First-principles data

formula	system	functional	remark	result
peracetic acid oxidation of the Si–H bond of the Si model cluster Si(SiH3)F2–H in aqueous solution	1 M etchant, +3 explicit H2O, multi-step oxidation	r2SCAN-D4/SMD//B3LYP-D4	this method missed its lab check	G(reactant complex) − G(separated reactants) at 25 °C 22.6 kJ mol⁻¹; Gibbs free energy of the first transition state (Si-O bond formation and H transfer) relative to the separated reactants at 25 °C 20.5 kJ mol⁻¹; Gibbs free energy of the intermediate (adduct) relative to the separated reactants at 25 °C 19.2 kJ mol⁻¹; free energy of the second transition state (H–O bond forming, Si–H and O–O bonds breaking, hydrogen transfer) with respect to the isolated reactants at 25 °C 21.2 kJ mol⁻¹; Gibbs free energy of the product complex relative to the separated reactants at 25 °C -439.1 kJ mol⁻¹
aqueous-phase reaction of F⁻ with Si(GeH3)2F-H (SiGe cluster model) that breaks the Si-H bond	3 extra explicit H2O, [etchant] = 1 M, associative pathway	r2SCAN-D4/SMD//B3LYP-D4	this method missed its lab check	G(reactant complex) − G(separated reactants) at 25 °C 30.3 kJ mol⁻¹; Gibbs free energy of the intermediate (adduct) relative to the separated reactants at 25 °C 3.7 kJ mol⁻¹; G_rel of the second TS (Si–H bond rupture with H transfer, 25 °C, zero at the isolated reactants) 76.1 kJ mol⁻¹; Gibbs free energy of the product complex relative to the separated reactants at 25 °C -76.8 kJ mol⁻¹
the aqueous cleavage of the Si-O bond of Si(OH)3-OSi(OH)3 (a cluster model of SiO2) by HO2⁻ (keeping its O-O bond)	3 further explicit waters, etchant at 1 mol/L, associative path	ωB97M-V/SMD//B3LYP-D4	this method missed its lab check	G(reactant complex) − G(separated reactants) at 25 °C -23.5 kJ mol⁻¹; Gibbs free energy of the first transition state (Si-O bond formation and H transfer) relative to the separated reactants at 25 °C 16.6 kJ mol⁻¹; Gibbs free energy of the intermediate (adduct) relative to the separated reactants at 25 °C -5.4 kJ mol⁻¹; ΔG of TS2 vs. separated reactants (Si–O cleavage, 25 °C) 35.2 kJ mol⁻¹; Gibbs free energy of the product complex relative to the separated reactants at 25 °C 3.9 kJ mol⁻¹
aqueous oxidation of the Si-C bond of Si(OH)3-CH2SiH3 (a cluster model of SiC or SiCO) by H2O2 with F⁻	nonconcerted oxidation, 3 additional explicit H₂O, 1 M preformed etchant complex	LC-ωPBE-D3(BJ)/SMD//B3LYP-D4	this method missed its lab check	G(reactant complex) − G(separated reactants) at 25 °C 4.3 kJ mol⁻¹; Gibbs free energy of the intermediate (adduct) relative to the separated reactants at 25 °C 68.8 kJ mol⁻¹; Gibbs energy of the second transition state relative to the separated reactants (C-O forms, Si-C breaks, O-O breaks and H transfer, 25 °C) 181.8 kJ/mol; Gibbs free energy of the product complex relative to the separated reactants at 25 °C -300.5 kJ mol⁻¹